DFT results

## TiSi<sub>4</sub>TaC<sub>6</sub> (P3m1), point defect P<sub>Si</sub> (site 1 of 4), site fraction 1/16
r2SCAN+SOC results
remark: doubtful: it includes the strain energy of another functional's geometry
substitution energy: 0.76 eV

## SnWO<sub>5</sub> (C2), point defect In<sub>Sn</sub>, site fraction 1/4
GAM results
remark: doubtful: it includes the strain energy of another functional's geometry
substitution energy: 1.91 eV

## Ag<sub>17</sub>Cu<sub>3</sub> (P1), point defect Li<sub>Ag</sub> (site 13 of 17), site fraction 1/34
HSE results
substitution energy: -0.52 eV

## PdAgF<sub>4</sub> (C2/c), point defect Se<sub>F</sub> (2-fold site), site fraction 1/16
OFR2 results
remark: doubtful: it includes the strain energy of another functional's geometry
substitution energy: 0.97 eV

## zircon scandium orthovanadate, point defect Se<sub>V</sub>, site fraction 1/6
r²SCAN results
substitution energy: 8.39 eV

## cubic perovskite strontium metasilicate, point defect Au<sub>Si</sub>, site fraction 1/8
DFT-LDA results
remark: doubtful: it includes the strain energy of another functional's geometry
substitution energy: 10.95 eV

## Sr<sub>3</sub>Fe<sub>3</sub>Si<sub>2</sub>NbO<sub>14</sub> (P321), point defect Sb<sub>Si</sub>, site fraction 1/6
HSE results
remark: not the ground state
substitution energy: 7.03 eV

## AlB2-type niobium diboride, point defect Cd<sub>Nb</sub>, site fraction 1/8
BLYP results
remark: doubtful: it includes the strain energy of another functional's geometry
substitution energy: 4.64 eV

## Ti<sub>2</sub>Ag (I4/mmm), point defect Hf<sub>Ag</sub>, site fraction 1/9
HSE results
substitution energy: 1.13 eV

## MgHfIr2 (P4/mmm), Cd substituting for Mg, 1 in 8
BEEF-vdW results
substitution energy: 1.16 eV

## Zr<sub>4</sub>Bi<sub>2</sub>Sb (I-42d), point defect Cd<sub>Sb</sub>, site fraction 1/4
PET-OMat-S (machine-learned potential) results
substitution energy: 1.74 eV

## Hf<sub>2</sub>Zr<sub>2</sub>S<sub>5</sub>Se<sub>3</sub> (P3m1), point defect P<sub>S</sub> (site 5 of 5), site fraction 1/15
SevenNet-l3i5+D3(BJ) (machine-learned potential) results
substitution energy: 2.28 eV

## VWN2 (P3m1), Ni substituting for V (site 3 of 3), 1 in 12
r²SCAN results
substitution energy: 3.39 eV

## La<sub>2</sub>Au<sub>4</sub>AgGa<sub>3</sub> (C222), point defect In<sub>Au</sub> (site 2 of 3), site fraction 1/12
MACE-MPA-0 (machine-learned potential) results
substitution energy: 0.38 eV

## hexagonal GeSb4Te7 (P-3m1), Pt substituting for Ge, 1 in 4
rev-vdW-DF2 results
substitution energy: 0.51 eV

## In4P2AsSb (I-42m), Si substituting for As, 1 in 4
mBEEF results
substitution energy: 1.68 eV

## 6R-tantalum(IV) sulfide (R3m), point defect As<sub>Ta</sub> (site 2 of 2), site fraction 1/8
HSE06+D3(BJ) results
substitution energy: 4.50 eV

## Mg<sub>3</sub>Cd<sub>3</sub>Se<sub>5</sub>Te (P3m1), point defect I<sub>Se</sub> (site 5 of 5), site fraction 1/20
r²SCAN results
substitution energy: 1.92 eV

## rhombohedral BaBiO3 (R-3), Zr substituting for Ba, 1 in 8
HSE results
remark: doubtful: it includes the strain energy of another functional's geometry
substitution energy: -1.32 eV

## CaY<sub>3</sub> (P-6m2), point defect Zr<sub>Y</sub> (next to 12 Y), site fraction 1/27
PET-MAD-S 1.6 (machine-learned potential) results
substitution energy: 0.45 eV

## α-PbO2-type titania, point defect Mn<sub>Ti</sub>, site fraction 1/8
HSE results
remark: doubtful: it includes the strain energy of another functional's geometry
substitution energy: 5.00 eV

## MnAu<sub>4</sub>Al<sub>2</sub> (I4/mmm), point defect Mg<sub>Mn</sub>, site fraction 1/4
HSE results
remark: doubtful: it includes the strain energy of another functional's geometry
substitution energy: -0.49 eV

## LaSc<sub>3</sub>Al<sub>8</sub> (Cm), point defect Mg<sub>Sc</sub> (next to 12 Al, 3 La and 1 Sc), site fraction 1/9
r²SCAN results
substitution energy: 1.14 eV

## tungsten hemiboride (I4/mcm), point defect Ni<sub>W</sub>, site fraction 1/16
AM05 results
remark: doubtful: it includes the strain energy of another functional's geometry
substitution energy: 0.55 eV

## GaAlO<sub>3</sub> (Cm), point defect Hg<sub>Ga</sub> (site 2 of 3), site fraction 1/9
rev-vdW-DF2 results
remark: doubtful: it includes the strain energy of another functional's geometry
substitution energy: 5.25 eV

## Al5N4As (Cm), In substituting for Al (next to 4 N), 1 in 15
HSE results
substitution energy: 2.96 eV

## MgSiPAs (I2<sub>1</sub>2<sub>1</sub>2<sub>1</sub>), point defect Se<sub>As</sub>, site fraction 1/10
GGA-PBEsol results
substitution energy: 0.25 eV

## Ta<sub>3</sub>B<sub>4</sub> (Immm), point defect Y<sub>Ta</sub> (7-fold site), site fraction 1/15
MACE-MPA-0 (machine-learned potential) results
substitution energy: 1.79 eV

## Ag<sub>2</sub>CuSiS<sub>4</sub> (I-4), point defect Al<sub>Si</sub>, site fraction 1/4
r2SCAN+SOC results
remark: doubtful: it includes the strain energy of another functional's geometry
substitution energy: -0.32 eV

## Ga<sub>3</sub>AlNAs<sub>3</sub> (Pmm2), point defect Ti<sub>Ga</sub> (site 3 of 3), site fraction 1/12
GGA-PBEsol results
substitution energy: -1.57 eV

## 2H-NbS2 (P63/mmc), C substituting for S, 1 in 16
HSE results
remark: doubtful: it includes the strain energy of another functional's geometry
substitution energy: 2.53 eV

## Y<sub>4</sub>ScSe<sub>4</sub> (I4/m), point defect La<sub>Y</sub>, site fraction 1/16
HSE results
substitution energy: -0.20 eV